When Sc₆InN₇ [R3̄m, #166] (biaxial ε∥ = -1.5%, (0001) plane) is calculated with MACE-MPA-0 (machine-learned potential), the energy difference ΔE with respect to the unstrained lattice is 7.883 meV atom⁻¹ and the average in-plane normal stress (+ tensile, − compressive) is -7.391 GPa. We ran DFT-PBEsol on Li₂VBiO₆ [R3, #146] ((0001)-plane biaxial strain: +2%, cell clamped out of plane) and found that its energy difference ΔE with respect to the unstrained lattice is 6.057 meV atom⁻¹ and its average in-plane normal stress (+ tensile, − compressive) is 4.767 GPa. When 24R-SiC [R3m] (+1.5% uniaxial strain along [0001], other dimensions held) is calculated with DFT (LDA), the energy difference ΔE with respect to the unstrained lattice is 3.904 meV atom⁻¹ and the uniaxial stress (tension positive) is 8.145 GPa. We ran DFT (LDA) on SnOS [P213] (+2% uniaxial strain along [110]) and found that its energy difference ΔE with respect to the unstrained lattice is 0.915 meV atom⁻¹ and its uniaxial stress (tension positive) is 0.952 GPa.